- Pt2CuAgBi4 (space group P2/m): optB88-vdW (remark: doubtful: it includes the strain energy of another functional's geometry) ΔH_mix relative to PtAgBi2 (P-3m1) and PtCuBi2 (P-3m1) 13.15 meV atom⁻¹